First-principles data

NiMnO2 (R-3m, rhombohedral), element: Mn | PBEsol+U+V (U and V by linear response) | E_g (PBEsol+U+V) 2.26 eV
Ba23CdIn16P32 (P2, monoclinic), without spin polarization | HSEsol | cell volume per atom 29.0 Å3/atom
TiWC2 (R3m, rhombohedral) | r²SCAN | cell volume per atom 10.2 Å3/atom
LaZnAsO (R-3m, rhombohedral) | r²SCAN | cell volume per atom 19.5 Å3/atom
strontium orthostannate (P42/ncm, tetragonal) | r²SCAN | E_f -2.65 eV atom⁻¹
(211) terbium pyrogermanate surface (Fd-3m, cubic) | r²SCAN | specific surface energy 1.49 J/m^2
(232) CdAl3PbAs5 surface (P1, triclinic) | r²SCAN | specific surface energy 0.70 J/m^2
InVO4 (P-1) | r²SCAN | E_f -2.23 eV atom⁻¹
KNbO3 (P4mm), (210) surface | r²SCAN | specific surface energy 0.89 J/m^2
Zr4PdCuGe4P2S2 (P-4m2, tetragonal) | r²SCAN | cell volume per atom 16.9 Å3/atom
CsRbC2O4 (Pmc21) | r2SCAN+rVV10 | E_f -1.70 eV atom⁻¹
anti-K2NiF4-type Sr4Sb2O | r2SCAN+rVV10 | bulk modulus B 47 GPa
Li22Be10O21 (C2, monoclinic) | r²SCAN | shear modulus 76 GPa | elastic modulus (E) 183 GPa
BeSiP2 (I-42d), neutral Be vacancy | r2SCAN with the RPA's correction | RPA-corrected beryllium vacancy formation energy 4.24 eV
Cs2HgTe (Fm-3m, cubic) | r2SCAN+rVV10 | magnetization M 0.00 μB/atom
BaSrZnGaPO3 (P4/nmm, tetragonal) | HSE06+D3 | E_f -2.07 eV atom⁻¹
Mg4TeSe3 (R-3m, rhombohedral) | r²SCAN | shear modulus 42 GPa | elastic modulus (E) 103 GPa
LiWO3 (P-1, triclinic) | r²SCAN | E_f -2.27 eV atom⁻¹
SiSF2 (Amm2, orthorhombic) | HSE06 | calculated smallest direct gap 6.24 eV
TlCu16Ga7B8S32 (P-4, tetragonal) | r2SCANh | mass per unit volume 4.45 g/cc
(21-30) BaPd surface (P63/mmc, hexagonal) | PBEsol | specific surface energy 0.64 J/m^2
Al2TiS4 (P-3m1, trigonal) | r2SCAN+rVV10 | mass per unit volume 2.71 g/cc | decomposition energy ΔE_d (compound minus competing phases) 79 meV atom⁻¹ | cohesive energy per atom 4.84 eV atom⁻¹ | density of states at the Fermi energy 0.06 per eV per atom
(100) CmN surface (Fm-3m, cubic), slab: large | BEEF-vdW, on RPBE's structures | H adsorption energy (BEEF-vdW) 0.04 eV
MgSn2F10·2H2O (P-1, triclinic) | HSE06 | calculated smallest direct gap 7.01 eV